First-principles data

Within HSE, V2O3 (space group C2/c) is found to have an optical permittivity ε_opt of 5.69, a refraction index of 2.38, a birefringence δ of 0.138, a normal-incidence reflectance below the band gap of 0.167 and an electronic polarizability α_e of 7.38 Å³ per formula unit.

Within HSE, Cd4Al6MoO16 (space group I-43m) is found to have an optical permittivity ε_opt of 2.85, a refraction index of 1.69, a birefringence δ of 0.000, a normal-incidence reflectance below the band gap of 0.066 and an electronic polarizability α_e of 35.6 Å³ per formula unit.